DFT results

When the (11-20) Al1 Sc4 Zn3 surface (R-3m) (11.7 Å slab) is calculated with r2SCAN meta-GGA, the electronic density of states near the Fermi level (within about 0.2 eV) is 0.922 states/eV per atom.
We ran DFT (PBEsol) on a slab model of the (110) surface of Au5 Bi4 Cu1 (about 12 Å thick, with arsenic in place of the outermost bismuth) and found that its electronic density of states near the Fermi level (within about 0.2 eV) is 0.497 states/eV per atom.
When the (110) Ag3 Ru1 Sc4 surface (P4/mmm) (9.2 Å slab) is calculated with DFT (PBEsol), the electronic density of states near the Fermi level (within about 0.2 eV) is 0.902 states/eV per atom.
When the (100) Ag5 Al3 surface (C2/m) (9.2 Å slab) is calculated with r2SCAN+SOC, the electronic density of states near the Fermi level (within about 0.2 eV) is 0.316 states/eV per atom.
When a (100) film of TiPt5 (about 10 Å thick, with Co for the outermost Pt) is calculated with r2SCAN meta-GGA (remark: doubtful), the electronic density of states near the Fermi level (within about 0.2 eV) is 0.672 states/eV per atom, the spin polarization around the Fermi energy is -28.83 % and the largest on-site spin moment is 2.107 μ_B.
We ran DFT (PBEsol) on the (100) Nb2 O8 Ti1 V1 surface (Cmmm) (9.9 Å slab) (remark: doubtful: the cell isn't fully relaxed) and found that its electronic density of states near the Fermi level (within about 0.2 eV) is 0.387 states/eV per atom, its spin polarization around the Fermi energy is 25.13 % and its largest on-site spin moment is 1.661 μ_B.
We ran HSE06 hybrid DFT on the (10-10) hexagonal ZrO surface (16.7 Å slab) and found that its electronic density of states near the Fermi level (within about 0.2 eV) is 0.251 states/eV per atom.
We ran DFT (PBEsol) on a slab model of the (100) surface of Al2 Au1 La1 Pt1 (thickness: approx. 9 Å, indexing: ordered cell) and found that its electronic density of states near the Fermi level (within about 0.2 eV) is 0.627 states/eV per atom.
When a slab model of the (100) surface of In1 Sc1 Sr1 (around 7 Å in thickness, indices relative to the ordered structure's axes, outermost In exchanged for Al) is calculated with TM, the electronic density of states near the Fermi level (within about 0.2 eV) is 1.026 states/eV per atom.
When the (100) Cu3 Ni1 surface (I4/mmm) (7.1 Å slab) is calculated with WC (remark: doubtful), the electronic density of states near the Fermi level (within about 0.2 eV) is 0.475 states/eV per atom.
When Ag6 Ca2 Zn1 (P-3m1) is calculated with r2SCAN+D3(BJ)-ATM (remark: doubtful), the electronic density of states near the Fermi level (within about 0.2 eV) is 0.226 states/eV per atom.
When the (11-20) surface of Ta4CN3 (P-6m2) (4.4 Å film) is calculated with r2SCAN+SOC, the electronic density of states near the Fermi level (within about 0.2 eV) is 0.861 states/eV per atom.